- Mo$_{3}$Ru (Immm): MS0 DOS within ~0.2 eV of E$_{F}$ 0.877 states/eV per atom, mean Fermi velocity ⟨v$_{F}$⟩ 4.496 10⁵ m/s
- CaAuCu (Imm2): LAK DOS within ~0.2 eV of E$_{F}$ 0.339 states/eV per atom
- HfRh$_{2}$Cu (Fm$\bar{3}$m): optB86b-vdW DOS within ~0.2 eV of E$_{F}$ 0.849 states/eV per atom, mean Fermi velocity ⟨v$_{F}$⟩ 2.847 10⁵ m/s
- ruthenium monoboride (P6$_{3}$/mmc): DFT-PBEsol DOS within ~0.2 eV of E$_{F}$ 0.778 states/eV per atom, mean Fermi velocity ⟨v$_{F}$⟩ 3.823 10⁵ m/s
- HfTiC$_{2}$ (Pmmn): rev-vdW-DF2 DOS within ~0.2 eV of E$_{F}$ 0.143 states/eV per atom
- auricupride (AuCu$_{3}$): hybrid DFT (HSE06) DOS within ~0.2 eV of E$_{F}$ 0.175 states/eV per atom, mean Fermi velocity ⟨v$_{F}$⟩ 11.89 10⁵ m/s
- Ca$_{2}$MgGa$_{3}$ (R$\bar{3}$m): DFT (r2SCAN) DOS within ~0.2 eV of E$_{F}$ 0.423 states/eV per atom, Drude plasma energy ħω_p averaged over directions 6.208 eV, ω$_{p}$ (basal plane) 6.854 eV, ħω_p,c 4.653 eV, product of resistivity and electron mean free path, averaged over directions 11.80 10⁻¹⁶ Ω m², basal-plane ρλ 10.35 10⁻¹⁶ Ω m²
- Mo$_{2}$PtRh (P4/mmm): DFT (r2SCAN) DOS within ~0.2 eV of E$_{F}$ 0.650 states/eV per atom, mean Fermi velocity ⟨v$_{F}$⟩ 4.979 10⁵ m/s, Drude plasma energy ħω_p averaged over directions 6.621 eV, ω$_{p}$ (basal plane) 7.111 eV, ħω_p,c 5.513 eV, product of resistivity and electron mean free path, averaged over directions 7.790 10⁻¹⁶ Ω m²
- YPt$_{2}$Li (I4/mmm), same cell size and shape as YPt$_{2}$Cu: DFT (r2SCAN) DOS within ~0.2 eV of E$_{F}$ 0.502 states/eV per atom, mean Fermi velocity ⟨v$_{F}$⟩ 5.508 10⁵ m/s, Drude plasma energy ħω_p averaged over directions 5.340 eV, ω$_{p}$ (basal plane) 5.627 eV, ħω_p,c 4.713 eV, product of resistivity and electron mean free path, averaged over directions 10.97 10⁻¹⁶ Ω m²
- IrAg$_{2}$CuAl$_{4}$ (P3m1), +0.8% axial strain in the [11$\bar{2}$0] direction: vdW-DF-cx DOS within ~0.2 eV of E$_{F}$ 0.236 states/eV per atom
- TaMoAs2 (Imm2): AM05 DOS within ~0.2 eV of E$_{F}$ 0.371 states/eV per atom, mean Fermi velocity ⟨v$_{F}$⟩ 4.560 10⁵ m/s
- L12 VRh$_{3}$: HSE12 DOS within ~0.2 eV of E$_{F}$ 0.338 states/eV per atom, mean Fermi velocity ⟨v$_{F}$⟩ 7.011 10⁵ m/s
- CuAsS (P$\bar{3}$m1), same cell size and shape as CuAsSe: r²SCAN+SOC DOS within ~0.2 eV of E$_{F}$ 0.300 states/eV per atom
- PdAuNiIn (Pmmm): HSEsol+SOC DOS within ~0.2 eV of E$_{F}$ 0.178 states/eV per atom, mean Fermi velocity ⟨v$_{F}$⟩ 5.802 10⁵ m/s
- SrAu$_{5}$ (F$\bar{4}$3m): DFT-PBEsol (remark: doubtful) DOS within ~0.2 eV of E$_{F}$ 0.346 states/eV per atom
- AuGeTe$_{4}$ (C2/m), -1.2% equibiaxial strain in (010): DFT-PBEsol DOS within ~0.2 eV of E$_{F}$ 0.530 states/eV per atom, strain energy per atom 2.194 meV atom⁻¹, ⟨σ$_{∥}$⟩ (tension positive) -1.181 GPa
- RbNaCdF6 (P312): WC (remark: doubtful: a missing or small moment may come from starting with too little spin, or none) DOS within ~0.2 eV of E$_{F}$ 1.220 states/eV per atom
- Ti$_{5}$Ta (P$\bar{6}$2m): HISS (remark: doubtful: differences from other cells or methods may come from unequal k-meshes, smearings or other settings) DOS within ~0.2 eV of E$_{F}$ 0.884 states/eV per atom
- Cu$_{2}$SnTe$_{3}$ (Imm2), +1% equibiaxial strain in (010): DFT (r2SCAN) DOS within ~0.2 eV of E$_{F}$ 0.105 states/eV per atom, strain energy per atom 1.747 meV atom⁻¹, ⟨σ$_{∥}$⟩ (tension positive) 0.958 GPa
- LaAgAs (P6$_{3}$/mmc): r²SCAN+D3(BJ) DOS within ~0.2 eV of E$_{F}$ 0.865 states/eV per atom
- B19 WIr (Pmma), +0.8% equibiaxial strain in (001): hybrid DFT (HSE06) DOS within ~0.2 eV of E$_{F}$ 0.487 states/eV per atom, mean Fermi velocity ⟨v$_{F}$⟩ 6.409 10⁵ m/s, strain energy per atom 4.784 meV atom⁻¹, ⟨σ$_{∥}$⟩ (tension positive) 6.441 GPa
- Pt2Ag (P-3m1): AM05 DOS within ~0.2 eV of E$_{F}$ 1.050 states/eV per atom, mean Fermi velocity ⟨v$_{F}$⟩ 4.376 10⁵ m/s, Drude plasma energy ħω_p averaged over directions 7.086 eV, ω$_{p}$ (basal plane) 7.699 eV, ħω_p,c 5.665 eV, product of resistivity and electron mean free path, averaged over directions 6.090 10⁻¹⁶ Ω m²
- AgInSe2 (R-3m), +1.5% biaxial strain in the (11-20) plane: r²SCAN+D4 DOS within ~0.2 eV of E$_{F}$ 0.213 states/eV per atom, mean Fermi velocity ⟨v$_{F}$⟩ 3.416 10⁵ m/s, strain energy per atom 3.357 meV atom⁻¹, ⟨σ$_{∥}$⟩ (tension positive) 1.587 GPa
- tantalum nitride (P$\bar{6}$2m), pressure: 6 GPa: DFT (r2SCAN) DOS within ~0.2 eV of E$_{F}$ 0.083 states/eV per atom
- Au$_{6}$Cu (P4/mmm): DFT (LDA) DOS within ~0.2 eV of E$_{F}$ 0.281 states/eV per atom
- TiIn$_{3}$ (I4/mmm): DFT (r2SCAN) DOS within ~0.2 eV of E$_{F}$ 0.479 states/eV per atom, mean Fermi velocity ⟨v$_{F}$⟩ 4.762 10⁵ m/s
- VCr3B2 (Fmm2): r²SCAN+rVV10 DOS within ~0.2 eV of E$_{F}$ 0.743 states/eV per atom
- La$_{2}$InCd (P4/mmm): DFT-PBEsol DOS within ~0.2 eV of E$_{F}$ 1.132 states/eV per atom, mean Fermi velocity ⟨v$_{F}$⟩ 2.650 10⁵ m/s
- IrPt (R-3m): DFT (r2SCAN) DOS within ~0.2 eV of E$_{F}$ 1.261 states/eV per atom, mean Fermi velocity ⟨v$_{F}$⟩ 5.076 10⁵ m/s, Drude plasma energy ħω_p averaged over directions 8.586 eV, ω$_{p}$ (basal plane) 8.336 eV, ħω_p,c 9.066 eV, product of resistivity and electron mean free path, averaged over directions 4.300 10⁻¹⁶ Ω m²
- Cr$_{4}$Ru (I4/m), +1% equibiaxial strain in (001): rVV10 DOS within ~0.2 eV of E$_{F}$ 1.203 states/eV per atom
- Ti2ZnGe3 (Amm2), -2% biaxial strain in the (100) plane: TASK DOS within ~0.2 eV of E$_{F}$ 0.437 states/eV per atom
- La$_{3}$AlO (Pm$\bar{3}$m): DFT-PBEsol (remark: doubtful) DOS within ~0.2 eV of E$_{F}$ 0.627 states/eV per atom